At the PBEsol level, Ni on C's site in C (space group Fd-3m) (charge +2) (remark: from a small supercell, whose images affect the defect strongly) shows a Ni-C bond length (4 nearest C atoms) of 1.76 Å and a stretching force constant between nickel and each of its 4 nearest carbon atoms of 21.2 eV/Å².